Computed values

Zr2Co2Al (space group No. 71), (100) surface, 4.0 Å thick film | HSE12s (remark: doubtful) | density of states within about 0.2 eV of the Fermi level 0.457 states/eV per atom